crystal; symmetry; functional; remark; effective mass of electrons [m0]
ordered Ga0.2Al0.8N; I-4, no. 82; r2SCAN; doubtful; 0.38
In2NaSbTe2; I-4m2, no. 119; PBEsol; doubtful: the gap is so narrow that the bands may be inverted; 0.06
Al2Ga2PSbAs2; Fmm2, no. 42; HSE06; -; 0.15
GaInLu2N4; Amm2, no. 38; optB88-vdW; -; 0.22